r2SCAN+rVV10 run on a-Ga0.06Ge0.37As0.26S0.31 (remark: a learned potential made the glass; this method failed its lab check; its conductivities tend to be low) finished: k_AF (T = 600 K) = 0.256 W/m·K